We ran r2SCAN on a V$_{2}$MnRu(102) slab (P4/mmm) (top layer V$_{2}$MnRu, then V$_{2}$MnRu) and found that its surface energy γ is 2.4 J/m^2.
When the (11-20) surface of Ba3W2O9 (R-3c) (ending in Ba3O2 over O) is calculated with r2SCAN, the surface energy γ is 0.6 J/m^2.
We ran r2SCAN on a K$_{2}$VO$_{2}$F$_{3}$(001) slab (Pnma) (top layer K, then F) and found that its surface energy γ is 0.2 J/m^2.
We ran r2SCAN+rVV10 on the (001) surface of C8H40N4O16P4 (P21/c) (ending in H (out of HO) over H, C (out of CH2O), 2 H, H (out of HN), half a plane of C, N (out of HN), 2 H, H2O (out of CH2O), O, O (out of HO) and O) and found that its surface energy γ is 0.3 J/m^2.
We ran r2SCAN+rVV10 on an InGeS$_{3}$(100) slab (C2/m) (top layer S, then S and InGe) and found that its surface energy γ is 0.2 J/m^2.
When a hexagonal iron germanide(0001) slab (top layer a half-occupied layer of Ge, then Fe$_{3}$Ge) is calculated with r2SCAN, the surface energy γ is 1.2 J/m^2.
We ran r2SCAN+U on a TaVO$_{4}$(010) slab (C2/m) (top layer TaVO$_{4}$, then TaVO$_{4}$) and found that its surface energy γ is 1.1 J/m^2.
When a Ga$_{2}$TiO$_{5}$(100) slab (Cmcm) (top layer Ga$_{2}$TiO$_{5}$, then Ga$_{2}$TiO$_{5}$) is calculated with r2SCAN, the surface energy γ is 1.2 J/m^2.
We ran r2SCAN on a (001) slab of La$_{2}$O$_{2}$(O$_{2}$) (C2/m) (top layer O, then La) and found that its surface energy γ is 0.8 J/m^2.
When a La$_{2}$Sc$_{2}$Sn$_{2}$O(001) slab (I4/mmm) (top layer La, then Sn) is calculated with r2SCAN, the surface energy γ is 0.7 J/m^2.
When a MnP-type palladium monosilicide(001) slab (top layer Si, then Pd) is calculated with r2SCAN, the surface energy γ is 1.5 J/m^2.
We ran r2SCAN on a KNa$_{2}$CuO$_{2}$(100) slab (I4mm) (top layer KNa$_{2}$CuO$_{2}$, then KNa$_{2}$CuO$_{2}$) and found that its surface energy γ is 0.5 J/m^2.
We ran r2SCAN on a Ru$_{2}$Si(100) slab (C2/m) (top layer Ru, then Si) and found that its surface energy γ is 2.8 J/m^2.
We ran r2SCAN+U on a (10$\bar{1}$4) slab of chromium(III) sulfate (Cr$_{2}$(SO$_{4}$)$_{3}$) (R$\bar{3}$) (top layer O, then CrO$_{2}$) and found that its surface energy γ is 0.8 J/m^2.
We ran r2SCAN on an YPd(001) slab (Cmcm) (top layer YPd, then YPd) and found that its surface energy γ is 1.3 J/m^2.
When an UPdGe(001) slab (Pnma) (top layer PdGe, then U) is calculated with r2SCAN, the surface energy γ is 1.6 J/m^2.
We ran r2SCAN+rVV10 on the (001) surface of Mg4TeSe2S (P-4m2) (ending in half a plane of Te over Mg) and found that its surface energy γ is 0.9 J/m^2.
We ran r2SCAN on a rocksalt zirconium monoarsenide(110) slab (top layer ZrAs, then ZrAs) and found that its surface energy γ is 1.3 J/m^2.
We ran r2SCAN on the (0001) surface of ScTe (P63/mmc) (ending in half a plane of Te over Sc) and found that its surface energy γ is 0.9 J/m^2.
We ran r2SCAN on a (110) slab of calcium pyrovanadate (Ca$_{2}$V$_{2}$O$_{7}$) (P$\bar{1}$) (top layer 2 O, then Ca) and found that its surface energy γ is 0.6 J/m^2.
When a Sr$_{3}$Al$_{2}$Ge$_{4}$(20$\bar{1}$) slab (C2/m) (top layer Sr, then Ge) is calculated with r2SCAN, the surface energy γ is 1.0 J/m^2.
We ran r2SCAN on a (110) slab of niningerite (magnesium sulfide) (top layer MgS, then MgS) and found that its surface energy γ is 1.0 J/m^2.
When the (0001) surface of CrAs (P63/mmc) (ending in half a plane of As over Cr) is calculated with r2SCAN, the surface energy γ is 1.7 J/m^2.
When a tetragonal TbAg₂Si₂(1 1 2) slab (I4/mmm) (Si termination above TbAg₂) is calculated with r2SCAN, the surface energy γ is 1.2 J/m^2.